[PET-OMat-S (machine-learned potential)] ordered Sn0.5Ge0.5TeSe, two-dimensional structure: mixing energy relative to isostructural SnGeSe4 and SnGeTe4 sheets = 29.34 meV atom⁻¹